Computed values

1. AlGa2PAs2 (space group I-4m2): DSH calculated minimum direct energy gap 2.421 eV
2. MgPtPd2 (space group P4/mmm): optB88-vdW (remark: doubtful) mean magnitude of the group velocity on the Fermi surface 3.407 10⁵ m/s
3. Pt6AlGe (space group I-42m): MACE-MPA-0 (machine-learned potential) ΔEf -0.52 eV per atom
4. ordered ZnS0.5Te0.5 (space group R3m): r²SCAN (remark: without LO-TO splitting) highest Γ-point phonon frequency 296 cm-1
5. ordered In0.8Ga0.2As0.8Sb0.2 (space group R3m): r²SCAN mean atomic volume 28.6 Å^3/atom
6. Y2ZnSb4 (space group P-4m2): PET-OMAD-S (machine-learned potential) elastic tensor component C44 38.05 GPa, ν (Hill average) 0.264, longitudinal sound speed in the polycrystalline material 3.999 km/s, polycrystalline transverse sound velocity 2.263 km/s, Debye temperature from elastic wave velocities 255.2 K
7. NbFePtPd (space group I-4m2): r²SCAN mean atomic volume 14.9 Å^3/atom
8. ordered BeTe0.75Se0.25 (space group Amm2), (010) in-plane biaxial strain of +1%: PET-MAD-S 1.6+D3(BJ) (machine-learned potential) strain energy Es 1.363 meV/atom, mean in-plane stress σ∥ (positive = tensile) 0.980 GPa